Computed values

We ran PBE on a substitutional Ga impurity at the B site (Ga_B) in Sc3BIn (R-3m, No. 166) (1 out of 7) and found that its energy of substitution is 1.34 eV.
We ran PET-OMat-S (machine-learned potential) on a substitutional As impurity at the Ge site (As_Ge) in wurtzite SiGe (P6_3mc, No. 186) (1 out of 18) and found that its energy of substitution is 0.19 eV.
We ran PET-OMat-S (machine-learned potential) on a substitutional Sn impurity at the As site (Sn_As) in LiAsF6 (R-3, No. 148) (1 out of 4) (remark: doubtful: it relaxed to a cell whose proportions differ from the given one's by over 8%) and found that its energy of substitution is 1.09 eV.
When Ga substituting for Cd in CdSnO3 (R32) (1 in 6) is calculated with MACE-MPA-0 (machine-learned potential), the energy of substitution is -1.00 eV.
When a substitutional vanadium impurity at the Mo site in MoWO6 (P4mm, No. 99) (1 out of 4) is calculated with PW91, the energy of substitution is 0.41 eV.
We ran PBEsol on a substitutional Ga impurity at the Zn site (Ga_Zn) (site 3 of 3) in Mg2Zn3O5 (Cm, No. 8) (1 out of 9) and found that its energy of substitution is -0.16 eV.
We ran PET-MAD-S 1.6 (machine-learned potential) on Si substituting for Al (site 2 of 3) in Ga2Al3As3Sb2 (Cm) (1 in 9) and found that its energy of substitution is 1.58 eV.
When Ge substituting for In in HgInGaTe4 (I-4) (1 in 5) is calculated with SevenNet-0 (machine-learned potential), the energy of substitution is 0.73 eV.
When a substitutional Mo impurity at the Ta site (Mo_Ta) (site 2 of 2) in Ta3NbC4 (Cmmm, No. 65) (1 out of 12) is calculated with r2SCAN, the energy of substitution is 1.66 eV.
We ran MACE-MPA-0 (machine-learned potential) on a substitutional vanadium impurity at the Ti site in Hf2TiSe6 (P-3m1, No. 164) (1 out of 4) (remark: doubtful: it includes the strain energy of another functional's geometry) and found that its energy of substitution is 1.43 eV.
When a substitutional Ge impurity at the Zr site (Ge_Zr) in rutile-type ZrO2 (1 out of 8) is calculated with PET-OMAD-S (machine-learned potential), the energy of substitution is 5.83 eV.
When Sn substituting for Ge in GeSiO4 (I41md) (1 in 6) is calculated with MACE-MPA-0 (machine-learned potential), the energy of substitution is 0.99 eV.
We ran PBEsol on a substitutional Ni impurity at the Co site (Ni_Co) in ScCo2Si2 (I4/mmm, No. 139) (1 out of 10) and found that its energy of substitution is 0.10 eV.
When a substitutional C impurity at the N site (C_N) (site 8 of 8) in GeSn2N4 (Pm, No. 6) (1 out of 16) is calculated with PET-OMat-S (machine-learned potential), the energy of substitution is 2.69 eV.
When a substitutional Al impurity at the Ga site (Al_Ga) in cubic GaAs (1 out of 16) is calculated with PBE+D3(BJ) (remark: doubtful: it includes the strain energy of another functional's geometry), the energy of substitution is -0.21 eV.
We ran PBEsol on a substitutional Pt impurity at the Ag site (Pt_Ag) (site 2 of 4) in AgAlTe2 (Pm, No. 6) (1 out of 8) and found that its energy of substitution is -1.26 eV.